r²SCAN run on YLiO2 in Pnma finished: crystal density = 4.28 g/cm³, decomposition energy (negative if stable) = -12 meV atom⁻¹, cohesive energy = 6.01 eV/atom; vs experimental value: YLiO2 (phase not stated): density = 4.12 g/cm³